First-principles data

* LiBaB9O15 (R-3c): HSE06+D3 theoretical band-gap energy 7.5 eV
* BaAl4Se7 (Pc): B3LYP theoretical band-gap energy 3.6 eV